We ran DFT-r2SCAN on Cs$_{2}$KCoH$_{6}$ (Fm-3m, no. 225) and found that its formation energy is -0.27 eV per atom.